DFT results

- Ag$_{8}$Cd$_{4}$Ge$_{3}$NbTe$_{12}$Se$_{4}$ (Cm): r²SCAN+rVV10 average volume per atom 30.3 Å^3/atom
- YCu$_{2}$Te$_{3}$ (C2/m): r²SCAN+rVV10 average volume per atom 26.9 Å^3/atom
- BaSn$_{2}$Br$_{6}$ (P-31m): HSE06+D3 average volume per atom 36.9 Å^3/atom
- Mn$_{5}$Ge (Cmmm): r2SCAN average volume per atom 13.9 Å^3/atom
- Zr15VO32 (P1): r2SCAN average volume per atom 11.2 Å^3/atom
- V$_{12}$Ga$_{3}$Ge (Pmmm): r2SCAN average volume per atom 13.4 Å^3/atom
- LaCuAl$_{3}$ (I4mm): r2SCAN average volume per atom 19.6 Å^3/atom
- KBaAg$_{2}$Po$_{4}$ (I4mm): r2SCAN average volume per atom 34.0 Å^3/atom
- BaPd$_{5}$ (P6/mmm): r2SCAN average volume per atom 19.3 Å^3/atom
- ordered Ga$_{0.75}$Al$_{0.25}$Sb (P-43m): HSE06+D3 average volume per atom 27.8 Å^3/atom
- Zr$_{7}$Pd$_{16}$Ga$_{8}$Sb (Fm-3m): PBEsol average volume per atom 16.3 Å^3/atom
- La$_{4}$B$_{6}$O$_{15}$ (C2/c): LDA average volume per atom 10.3 Å^3/atom
- Ta$_{2}$MoS$_{6}$ (Cm): r²SCAN+rVV10 average volume per atom 19.0 Å^3/atom
- NbW4 (C2/m): r2SCAN average volume per atom 16.2 Å^3/atom
- LaRhIn (P-62m): r2SCAN average volume per atom 23.2 Å^3/atom
- Mg$_{7}$PdV$_{8}$O$_{16}$ (P-1): HSE06 average volume per atom 9.8 Å^3/atom